Computed values

With r2SCAN shifted to the HSE06 gap, we obtain for CsLi2Cd2F7 [Imm2] a long-wavelength limit of the optical refractive index n_∞ of 1.51, an optical permittivity ε_opt of 2.29, a refractive index at 589 nm of 1.52, a zero-frequency electronic birefringence Δn(0) of 0.001, a Δn at 589 nm of 0.001 and an Abbe number V_d of 75.
With r2SCAN+U, we obtain for BaMn6O12 [C2/m] a hole eff. mass (b direction) of 13 m_e and a valence-band hole effective mass at an angle of 3° to a of 31 m_e.
Calculations on TmRhAl [Pnma] with r²SCAN yield an unscreened plasma energy of the conduction electrons of 3.81 eV, a lowest of the three principal unscreened plasma energies of 2.19 eV, a position of the lowest plasmon resonance of 15.26 eV, a −ε_1/ε_2 at 633 nm of 0.17, a solar energy absorption of an opaque layer of 40 % and a luminous transmittance T_lum for a 10 nm thin film of 26 %.
With r2SCAN+rVV10, we obtain for CsRb3Tl2Br6 [C2/m] an avg. Bader vol. (Cs) of 38.9 Å³, an avg. Bader vol. (Rb) of 29.5 Å³, an avg. Bader vol. (Tl) of 34.9 Å³ and an avg. Bader vol. (Br) of 45.6 Å³.
With r²SCAN, we obtain for LaRhAg2 [I4/mmm] a La 5d projected DOS at the Fermi level (states/eV per La atom) of 0.30, a La 4f projected DOS at the Fermi level (states/eV per La atom) of 0.033, a Rh 4d projected DOS at the Fermi level (states/eV per Rh atom) of 0.12 and an Ag 4d projected DOS at the Fermi level (states/eV per Ag atom) of 0.011.
With r2SCAN+U, we obtain for Mn3O2F6 [Pc] a Mn 3d projected DOS at the Fermi level (states/eV per Mn atom) of 0.037, an O 2p projected DOS at the Fermi level (states/eV per O atom) of 0.014 and a F 2p projected DOS at the Fermi level (states/eV per F atom) of 0.005.
Calculations on Yb2Cd(BO3)2 [C2/m] with HSE yield a calculated lowest direct bandgap of 1.27 eV, a calculated E_g (with SOC) of 0.73 eV and a calculated smallest same-k valence-to-conduction gap with SOC of 0.73 eV.
With HSE, we obtain for YBi(AsO4)2 [I-4m2] a calculated electronic band gap of 4.74 eV.
Calculations on Sn-119 Mossbauer data on Sc8Sn2Te [C2/m] with r²SCAN yield a δ(Sn) relative to CaSnO3 or SnO2 of 1.76 mm/s, an electric quadrupole splitting at the tin nucleus of 0.56 mm/s, a Sn-site V_zz of -6.33 ×10²¹ V/m² and a quadrupole asymmetry parameter for tin of 0.61.
With r²SCAN, we obtain for lead hexathiohypodiphosphate [P21/c] an energy separation ΔE to the next valence band of 0.00 eV.
Calculations on Mg2ZnMnO4 [I-42m] with r2SCAN+U yield a Mg-site V_zz of 0.33 ×10²¹ V/m², a quadrupole asymmetry parameter for magnesium of 0.01, a magnitude of C_Q(Mg) of 1.59 MHz, a highest Mg NQR frequency of 0.478 MHz, a Zn-site V_zz of -1.21 ×10²¹ V/m² and a quadrupole asymmetry parameter for zinc of 0.00.
With r2SCAN + SOC, we obtain for ZnTi2Se4 [Fd-3m] an orbital moment per Ti atom (M ∥ a) of -0.015 μ_B.
With r²SCAN, we obtain for CaZn3Al2 [P6/mmm] a ΔH_f of -0.20 eV atom⁻¹.
Calculations on FePt2Cu [R-3m] with r²SCAN yield an unscreened plasma energy of the conduction electrons of 6.99 eV, a lowest of the three principal unscreened plasma energies of 5.21 eV, a −ε_1/ε_2 at 633 nm of 0.58, a solar energy absorption of an opaque layer of 29 %, a luminous transmittance T_lum for a 10 nm thin film of 23 % and an energy width ΔE of the hyperbolic window of 0.00 eV.
With r²SCAN, we obtain for Pr3Sn5 [Cmcm] a real part ε_1 of the complex permittivity for 633 nm light of 1.8 and an imaginary part of the dielectric function at 633 nm of 25.
Calculations on Sc2CoRu5B2 [P4/mbm] with r²SCAN yield a Ru–B nearest-neighbor distance of 2.18 Å, a Co–Ru nearest-neighbor distance of 2.56 Å and a Sc–B nearest-neighbor distance of 2.64 Å.
Calculations on SrRu2Sb2 [I4/mmm] with r²SCAN yield a volume-specific absorption cross-section σ_abs/V of a small sphere in H₂O (400–700 nm) of 18 μm²/μm³ and a volume-specific absorption cross-section σ_abs/V of a small sphere in H₂O (700–1350 nm) of 6.6 μm²/μm³.
Calculations on La3AlSe2 [Immm] with r2SCAN+rVV10 yield an energy width ΔE of the hyperbolic window of 0.00 eV and an average interband ε₂ between 800 and 2500 nm of 24.
Calculations on Cr2TiS4 [C2/m] with r²SCAN yield a Cr 3d projected DOS at the Fermi level (states/eV per Cr atom) of 0.15, a Ti 3d projected DOS at the Fermi level (states/eV per Ti atom) of 0.68 and a S 3p projected DOS at the Fermi level (states/eV per S atom) of 0.035.
With r²SCAN, we obtain for LaPdGeSi2 [I4mm] a D(E_F) of 0.23 per eV per atom.
Calculations on BaZnMoF7 [P21/c] with HSE yield a maximum absolute site-projected moment within Mo spheres of 1.71 μ_B.
With r²SCAN, we obtain for CaYbFeN2 [C2/m] a cell volume per atom of 15.0 Å3/atom.
Calculations on NiSc7I12 [R-3] with r2SCAN+rVV10 yield a Ni-site V_zz of -0.75 ×10²¹ V/m², a quadrupole asymmetry parameter for nickel of 0.05, a magnitude of C_Q(Ni) of 2.93 MHz and a highest Ni NQR frequency of 1.46 MHz.
Calculations on Rb2MnTeO6 [P-31c] with r2SCAN+U yield a calculated lowest direct bandgap of 2.67 eV and a calculated E_g (with SOC) of 2.64 eV.
Calculations on AgPdO3 [Cmmm] with r²SCAN yield an Ag 4d projected DOS at the Fermi level (states/eV per Ag atom) of 0.55, a Pd 4d projected DOS at the Fermi level (states/eV per Pd atom) of 0.31 and an O 2p projected DOS at the Fermi level (states/eV per O atom) of 0.36.
With r²SCAN, we obtain for ScNiRu2Ga4 [R-3m] a shear modulus of 44.5 GPa, a Young's modulus E of 118 GPa, a ν of 0.33, a crystal density of 8.32 g cm⁻³, a bulk modulus of elasticity of 87.7 GPa and a universal elastic anisotropy (A_U) of 5.4.
With r²SCAN, we obtain for Sc2Fe5GaB2 [P4/mbm] a cell volume per atom of 11.9 Å3/atom.
With r²SCAN, we obtain for La3Ag4Sn2Ge2 [Immm] an Ag-site V_zz of -3.73 ×10²¹ V/m², a quadrupole asymmetry parameter for silver of 0.29, a Sn-site V_zz of -11.7 ×10²¹ V/m², a quadrupole asymmetry parameter for tin of 0.83, a Ge-site V_zz of 7.24 ×10²¹ V/m² and a quadrupole asymmetry parameter for germanium of 0.86.
Calculations on NaPtPb2 [Cmcm] with r²SCAN yield a plasma frequency ω_p of 4.33 eV, an RMS Fermi velocity of 7.29 ×10⁵ m/s, a figure of merit ρ_0λ of 20.3 ×10⁻¹⁶ Ω m², a minimum plasma frequency of 4.09 eV, a maximum Drude plasma frequency of 4.73 eV and a ρλ along the most favorable axis of 16.7 ×10⁻¹⁶ Ω m².
With r²SCAN, we obtain for Sr2PdAmO6 [P21/c] a net magnetic moment μ of 0.50 μB/atom.
With r2SCAN+rVV10, we obtain for BiGaV2S6 [P21/m] a largest spin magnetic moment in an atom-centered sphere of 1.72 μ_B.
With r2SCAN+U, we obtain for Sr7CaCo3Fe5O24 [Cm] a ΔH_f of -2.10 eV atom⁻¹.